- AgGaSc [#194]: r2SCAN meta-GGA formation energy -0.37 eV per atom
- Cd<sub>2</sub>MgS<sub>4</sub>Zn [#111]: HSE06 hybrid DFT (remark: doubtful: it includes the strain energy of another functional's geometry) formation energy -0.98 eV per atom
- CsF<sub>3</sub>K<sub>2</sub> [#164]: PET-MAD-S 1.6+D3(BJ) (machine-learned potential) formation energy -2.97 eV per atom
- SnTe<sub>4</sub>Zn<sub>3</sub> [#121]: HSE06 hybrid DFT formation energy -0.39 eV per atom